formula; space group; system; functional; remark; mean electron mass [m_e]
CS14; R-3m, rhombohedral; under 6 GPa; r2SCAN+D3(BJ); -; 0.60
C2H6Cl5TaSe; Cmc21, orthorhombic; -; r2SCAN+D3(BJ); doubtful; 4.93
MgBaTe2; P4/mmm, tetragonal; -; DFT-r2SCAN; doubtful: the gap is so narrow that the bands may be inverted; 0.20
CuCsF6; R-3, rhombohedral; -; DFT-HSE06; doubtful; 3.52
Hf2Lu2O7; C2/m, monoclinic; -; LAK; -; 0.45
ordered Sn0.25Ge0.75Se0.75Te0.25; Pm, monoclinic; (001) biaxial strain, ε_∥ = +2.4%, ε_⊥ = 0; DFT-r2SCAN; -; 0.27
Sr2CdO3; C2/m, monoclinic; -; PBEsol+D3(BJ); -; 0.28
ordered Cd0.6Zn0.4Te; R3m, rhombohedral; -; DFT-r2SCAN; -; 0.10